Simulation summary

r2SCAN+SOC predicts that In3Pd4 (#148) has a mean atomic volume of 17 A^3/atom.
PBEsol predicts that Hg3SnS4 (#42) has a mean atomic volume of 27 A^3/atom.